An O atom (bonded to 3 Zn; 3.12 Å from the defect) at an O vacancy (charge +2; the missing O was bonded to 1 Ga and 2 Zn; nearest metals Ga at 1.8 Å, Zn at 2.6 Å, Zn at 3.0 Å, Zn at 3.3 Å and Zn at 3.5 Å) in amorphous In-Ga-Zn oxide (In:Ga:Zn = 1:3:6) was studied in DFT-r2SCAN (remark: such values missed their lab check; a learned potential made the glass; includes a lasting rearrangement of the glass), where its oxygen-17 quadrupolar coupling C_Q equals 4.84 MHz and its ηQ equals 0.80.
the gas-phase insertion SiHCl3 + SiF2 → SiHF2SiCl3 was studied in PBE0-D3(BJ)//ωB97X-D3(BJ) (remark: the same calculation in ωB97M-V missed its lab check on activation energies), where its ΔH‡ (298 K, singlet path, vs. separated reactants) equals 93.6 kJ mol⁻¹.
Al2Ti (space group Cmmm) (0.2 at.% excess Ti, with the a axis shorter than b) was studied in r2SCAN + dilute-defect thermodynamics (remark: this method missed its lab check on diffusion in compounds; uses lower magnetic states in which it wasn't relaxed), where its Ea = E_f + Em for diffusion along [001] mediated by Al antisite-vacancy pairs at 300 °C, effective value equals 7.48 eV and its Ea = E_f + Em for diffusion along [001] mediated by Ti antisite-vacancy pairs at 300 °C, effective value equals 2.65 eV.
Within DFT-r2SCAN, Cu-doped Σ3 (112)[1-10] symmetric tilt grain boundary of fcc Ir (substituting for Ir 0.5 Å from the boundary plane, one solute atom per 0.72 nm²) (remark: this method missed its lab check) is found to have an energy change on moving the solute from a substitutional site in bulk Ir to the segregation site of -0.05 eV.
inward migration of atomic hydrogen at the (100) surface of copper (1.7 H atoms/nm², from its most stable site on the surface to that up to 2.15 Å deep) was studied in r2SCAN+rVV10 on rescaled rev-vdW-DF2 geometries, where its overall activation barrier Ea (not ZPE-corrected) equals 1.15 eV.
Within r2SCAN+rVV10, atomic H on the bare rutile TiO2(110) surface (coverage 0.87 per nm²) (remark: a self-trapped state could be lower; the gap nearly closes, so it's sensitive to the cell and method) is found to have a distortion energy of the surface on adsorption of 1.34 eV, an interaction energy between the deformed adsorbate and the deformed surface of -3.98 eV, a nonlocal vdW term of the adsorption energy of -0.04 eV, a ZPE change on adsorption of 0.28 eV and an ω_max of the adsorbate (harmonic) of 3753 1/cm.
the removal of one iodine atom from an isolated MnI(CO)4 molecule to leave Mn(CO)4 was studied in PBE0-D3(BJ)//ωB97X-D3(BJ) (remark: not checked against measurements; a ground state's spin is unsure), where its bond dissociation energy (BDE) at 0 K equals 2.72 eV.
the gas-phase reaction InH2Et → InH3 + C2H4 was studied in transition-state theory on ωB97M(2)//PBE0-D3(BJ) (remark: not checked against measurements), where its log10 of the high-pressure-limit rate constant in s⁻¹ at 200 °C equals -4.1, its log10 of the high-pressure-limit rate constant in s⁻¹ at 300 °C equals -1.2 and its log10 of the high-pressure-limit rate constant in s⁻¹ at 400 °C equals 0.9.
Within PBEsol on r2SCAN geometries, interstitial Ni in amorphous Si3N4 (charge +2, Fermi level at mid-gap, mean over cells' lowest sites) (remark: not checked against measurements; a learned potential made the glass; the guest binds to a flaw of the glass in some cells) is found to have a dissolution energy relative to bulk Ni of 2.84 eV and an incorporation energy relative to an isolated Ni atom of -2.62 eV.
An O atom (bonded to 3 In and 1 Zn; 3.41 Å from the defect) at an O vacancy (charge +2; the missing O was bonded to 2 In, 1 Ga and 1 Zn; nearest metals Zn at 2.0 Å, In at 2.3 Å, In at 2.4 Å, Ga at 2.5 Å and Ga at 2.7 Å) in amorphous In-Ga-Zn oxide (In:Ga:Zn = 4:2:3) was studied in HSE06 on r2SCAN geometries (remark: such values missed their lab check; a learned potential made the glass), where its oxygen-17 quadrupolar coupling C_Q equals 4.32 MHz.
A complex of substitutional silicon and interstitial hydrogen in germanium (at the measured lattice, charge +1, C3v symmetry, local vibrational mode: the highest of 4, an asymmetric Si-H-Ge stretch) was studied in DFT-PBEsol (remark: rough, as the stretch pulls hard on its neighbours), where its harmonic wavenumber for a supercell of 64 lattice sites with single-k-point sampling equals 1875 1/cm.
Within harmonic transition-state theory on optB88-vdW//rev-vdW-DF2, the reaction cyclo[CH2CH2CH2CHCH]* → cyclo[CH2CH2CHCHCH]* + H* on Si-terminated C49-TiSi2(021) (axes a < c < b) (remark: the same calculation in rev-vdW-DF2 missed its lab check on barriers) is found to have a log₁₀ of the forward rate constant kf (s⁻¹) at 200 °C of 1.5, a log₁₀ of the forward rate constant kf (s⁻¹) at 300 °C of 3.6, a log₁₀ of the forward rate constant kf (s⁻¹) at 400 °C of 5.1, a log10 of the reverse reaction rate per site in s⁻¹ at unit coverages and 300 °C of 5.4 and a log10 of the reaction probability per gas-surface collision at 300 °C of -4.0.
Within transition-state theory on HSE06-D3(BJ)//r2SCAN+rVV10, the reaction [C4H12NSi]* + Ru(EtCp)2 → EtCp* + [C4H12NSi]Ru(EtCp)* (Ru(EtCp)2 = bis(ethylcyclopentadienyl)ruthenium) at a full inhibitor layer of bis(dimethylamino)dimethylsilane (bound by SiMe2(NMe2)2 + H* → SiC4H12N* + C2H7N; 2.3 per nm²) on hydroxylated m-ZrO2(-111) with 4.5 bridging OH/nm² (1.33 nm² cell, gas at 10 Pa) (remark: not checked against measurements; from a constrained structure, not a true saddle; the final products' energy is unknown; the reference layer relaxed to a lower form; with estimated vibrations) is found to have a log10(r_net / s⁻¹) per site at 150 °C, competing reactions neglected of -64.1, a log10(r_net / s⁻¹) per site at 250 °C, competing reactions neglected of -52.2 and a log10(r_net / s⁻¹) per site at 350 °C, competing reactions neglected of -44.1.
Within ωB97M-V//r2SCAN+rVV10, the reaction Al* + F* + H(Me2amd)(g) → Al(Me2amd)* + HF(g) (Me2amd = N,N'-dimethylacetamidinate) at a top Al atom (originally bonded to 3 O and 3 F) on fluorinated (0001)-oriented alpha-phase Al2O3, fluorine areal density 15.3×10¹⁴ cm⁻² (1.37 nm² cell) (remark: not checked against measurements) is found to have a ΔE of ligand uptake of 2.09 eV.
the aqueous cleavage of the Sn-O bond of Sn(OH)3-OIn(OH)2(H2O) (a cluster model of an oxide of In, Ga, Zn or Sn, such as IGZO or ITO) by H3PO4 (3 further explicit waters, etchant at 1 mol/L, a path on which the metal first binds the new group) was studied in ωB97M-V/C-PCM//B3LYP-D4 (remark: this method missed its lab check; includes the metal's uptake of water; the metal may hold too few waters; forms with a further bridge, which can be much lower, were left out), where its Gibbs free energy of the reactant complex relative to the separated reactants at 25 °C equals -111.9 kJ mol⁻¹, its G_rel of the 1st TS (forming Sn–O bond, 25 °C, zero at separated reactants) equals -78.4 kJ mol⁻¹, its free energy of intermediate 1 (bond not yet cleaved, new ligand other than water bound to the metal) at 25 °C with respect to the separated reactants equals -119.6 kJ mol⁻¹, its G_rel(TS2) at 25 °C (Sn–O bond making, isolated reactants = 0) equals -106.4 kJ mol⁻¹, its ΔG of the second intermediate vs. separated reactants (bond intact, new ligand other than H2O on the metal, 25 °C) equals -137.6 kJ mol⁻¹ and its Gibbs free energy of TS3 (Sn-O bond cleavage) relative to the separated reactants at 25 °C equals -70.5 kJ mol⁻¹.
The reaction HfCp(NMe2)3 → C11H22HfN3* + H* (by C-H scission; HfCp(NMe2)3 = (cyclopentadienyl)tris(dimethylamido)hafnium) at a full inhibitor layer of benzaldehyde (bound by benzaldehyde → C7H5O* + ½ H2; 2.0 per nm²), less one molecule per cell, on bare W(110) surface (1.48 nm² cell) was studied in rev-vdW-DF2//r2SCAN+rVV10 (remark: not checked against measurements; an unconfirmed saddle), where its transition-state energy relative to the separated reactants equals -1.55 eV, its surface reaction barrier starting from the adsorbed state equals 0.47 eV and its ΔETS, inhibited minus uninhibited surface, each at its best site equals 1.12 eV.
The reaction Cu* + WCl6(g) → [1 W in Cu's place, with 5 Cl adsorbed]* + CuCl(g) at a top Cu atom (originally bonded to 1 O) on clean Cu2O(111) (1.24 nm² cell) was studied in rev-vdW-DF2//r2SCAN+rVV10 (remark: not checked against measurements; a state may be metastable; its electronic state is in doubt; the new atom lies far from the old one's site), where its ΔE of the conversion reaction equals -3.79 eV.
A surface Si atom (bonded to 3 Si, and to Ga of the adsorbate; 0.2 Å below the adsorbate-free surface's top heavy atom) beside reacted GaEt3 (split into C4H10Ga (on Si) and C2H5 (on Si)) on bare Si(100), with buckled dimers (p(2×2)) (coverage 0.85 per nm²) was studied in HSE06 ΔSCF on r2SCAN+rVV10 geometries (remark: its lab check passed, but had no case like this; other products may be lower), where its Si 2p3/2 BE (vs. E_vac of the adsorbate-free surface, one-point calibration to experiment) equals 103.97 eV and its Si 2p3/2 CLS relative to the substrate component equals -0.32 eV.
the gas-phase ion-pair formation e⁻ + SiMe2(NH2) → SiMe(NH2)⁺ + CH3⁻ + e⁻ was studied in r2SCAN-D4//ωB97X-D3(BJ) (remark: not checked against measurements), where its thermochemical reaction threshold ΔE(0 K) equals 9.95 eV.
Within DFT-HSE06, La,Gd-codoped m-HfO2 (P21/c), 6.25% La and 6.25% Gd per cation site, compensating V_O on 3.12% of O sites (stress-free, one quasi-random Hf28La2Gd2O62 cell) (remark: not checked against measurements) is found to have an ε∞ (mean) of 4.21.
The reaction O-H* + SiMe(OMe)3 → O-SiMe(OMe)2* + MeOH (first ligand exchange) on OH-terminated α-cristobalite SiO2(101), 4.9 single SiOH/nm² (1.63 nm² cell) was studied in ωB97M-V//r2SCAN+rVV10 (remark: not checked against measurements), where its reactant adsorption energy (negative if bound) equals -1.08 eV, its ΔE_rxn from the separated reactants to the separated products equals -0.73 eV, its reaction energy ΔE, separated reactants → separated products, at the most favorable site found equals -0.83 eV, its product-complex energy relative to the separated reactants (products adsorbed, not yet desorbed) equals -1.08 eV and its energy of desorption of the gaseous product equals 0.35 eV.
Ru–CH3C(CH2)CC(CH2)CH3 bond cleavage in adsorbed Ru(CH3C(CH2)CC(CH2)CH3) on Ru(10-11), with both fragments staying adsorbed was studied in r2SCAN+rVV10//rev-vdW-DF2 (remark: this method puts whole depositions too far uphill), where its energy of reaction with all species adsorbed separately equals -0.23 eV.
BH3 adsorbed on Mo(111) was studied in detailed balance with unit sticking on RPBE//rev-vdW-DF2 (remark: the same calculation in rev-vdW-DF2 missed its lab check on binding energies), where its log10(kd/s⁻¹) for desorption at 200 °C equals -7.7, its log10(kd/s⁻¹) for desorption at 300 °C equals -3.4 and its log10(kd/s⁻¹) for desorption at 400 °C equals -0.5.
Within ωB97M-V/SMD//B3LYP-D4, the second transition state in the aqueous oxidation of the Ge-H bond of Ge(SiH3)2F-H (a cluster model of SiGe) by HO2⁻ (3 further explicit waters, etchant at 1 mol/L, multistep oxidation; at this point: Ge-O forms, H-O forms, Ge-H breaks, O-O breaks and H transfer) (remark: probably too high, as this functional overestimates saddles with a long O-O bond) is found to have a Wiberg bond index (WBI) for the Ge-H bond to the departing group of 0.57, a charge of the central Ge in Knizia's intrinsic atomic orbital scheme of 0.67 e and a partial charge on the leaving hydrogen from intrinsic atomic orbital analysis of -0.01 e.
Within RPBE on r2SCAN geometries, vacancy-mediated migration of cobalt in titanium (space group P63/mmc) (on Ti's site, paired with a vacancy of Ti) is found to have a μ(Co) at the transition state of 1.03 μB.
Within DFT-r2SCAN, an In atom (neighbours O at 2.06, 2.10, 2.10, 2.12 and 2.25 Å; nearest metal In at 3.05 Å) in amorphous multicomponent oxide with In, Ga and Zn cations in a mole ratio of 4:1:1 (defect-free, quenched sample 2) (remark: not checked against measurements; a learned potential made the glass) is found to have an initial-state In 1s core-level binding energy shift relative to the In average in the defect-free film of -0.05 eV.
the gas-phase ion-pair formation e⁻ + NEt3 → CH3CH2N(CH2CH2)CH2CH3⁺ (rearranged) + H⁻ + e⁻ (parent molecule: triethylamine) was studied in ωB97M-V//ωB97X-D3(BJ) (remark: not checked against measurements), where its thermochemical reaction threshold ΔE(0 K) equals 7.89 eV.
a WSe2 multilayer with 3 layers ordered AbA, CaC, AbA from bottom to top (sites lettered from the bottom, anions in capitals, doped by two symmetric gates, carriers at 300 K, atoms held fixed) was studied in DFT (LDA) (remark: not checked against measurements), where its fraction of holes in layer 1 from the bottom at p = 3×10¹³ cm⁻² equals 0.25, its fraction of holes in layer 2 from the bottom at p = 3×10¹³ cm⁻² equals 0.50, its fraction of holes in layer 3 from the bottom at p = 3×10¹³ cm⁻² equals 0.25, its fraction of holes in layer 1 from the bottom at p = 1×10¹³ cm⁻² equals 0.23, its fraction of holes in layer 2 from the bottom at p = 1×10¹³ cm⁻² equals 0.55 and its fraction of holes in layer 3 from the bottom at p = 1×10¹³ cm⁻² equals 0.23.
the K + Ir system (two neutral atoms in free space) (lowest electronic state found) was studied in scalar-relativistic r2SCAN, where its E_HOMO at R = 2.2 Å equals -4.16 eV.
Within DFT-PBEsol, magnesium-doped Hf0.5Zr0.5O2 in the polar Pca2_1 phase, Mg on 3.12% of cation sites with compensating V_O on 1.56% of O sites ((111) film at +2% biaxial strain, one quasi-random Zr16Hf15MgO63 cell, uniform polarization reversal with the polar and spacer layers swapping roles) (remark: not checked against measurements; another path to the same state is lower) is found to have a ΔEsw (switching barrier) of 66.7 meV per formula unit.
Within ωB97M-V//ωB97X-D3(BJ), the gas-phase ion-pair formation e⁻ + TiCpF2 → TiCpF⁺ + F⁻ + e⁻ (remark: not checked against measurements) is found to have a thermochemical reaction threshold ΔE(0 K) of 9.19 eV.
N2_ad → 2 N_ad on Rh(111) with a preadsorbed Cl layer of 7.0 atoms nm⁻² (1.01 nm² cell) was studied in harmonic transition-state theory on r2SCAN+rVV10//rev-vdW-DF2 (remark: the same calculation in rev-vdW-DF2 missed its lab check on clean surfaces' barriers; the layer rearranges into a higher form than its reference, and a lower one may exist; the slab's lower magnetic state isn't used), where its log₁₀ of the forward rate constant kf (s⁻¹) at 200 °C equals -25.6, its log₁₀ of the forward rate constant kf (s⁻¹) at 300 °C equals -19.6, its log₁₀ of the forward rate constant kf (s⁻¹) at 400 °C equals -15.3, its log10 of the reverse reaction rate per site in s⁻¹ at unit coverages and 300 °C equals -6.9 and its log₁₀ of the reaction probability per gas-surface collision at 300 °C, without blocking by the layer equals -31.8.